Calculated properties

We ran LDA+SOC on YbMn2Ge2 (space group I4/mmm) ((001) in-plane biaxial strain of -1.6%) (remark: not the ground state; 4f moments left out) and found that its net magnetic moment μ is 0.89 Bohr magnetons per atom. When HfCo2Ga (space group P42/mmc) is calculated with PBEsol, the net magnetic moment μ is 0.18 Bohr magnetons per atom. In the lab, HfCo2Ga (Heusler) shows a saturation moment per atom of 0.15 μB. We ran AM05 on Cr3AgO8 (space group C2/m) and found that its net magnetic moment μ is 0.25 Bohr magnetons per atom. We ran r2SCAN on Ag2Cu2CrTe4 (space group C2/m) (on the lattice of Na2Cu2CrTe4) and found that its net magnetic moment μ is 0.31 Bohr magnetons per atom. We ran r2SCAN on Ce2PdGe (space group P21/m) and found that its net magnetic moment μ is 0.55 Bohr magnetons per atom. We ran r2SCAN on VIrCoGa (space group F-43m) and found that its net magnetic moment μ is 0.50 Bohr magnetons per atom. When IrNi7 (space group Fm-3m) (-1.5% uniaxial strain along [001]) is calculated with PBEsol, the net magnetic moment μ is 0.49 Bohr magnetons per atom. When La3FeAl2O9 (space group Cmmm) is calculated with PBEsol, the net magnetic moment μ is 0.08 Bohr magnetons per atom.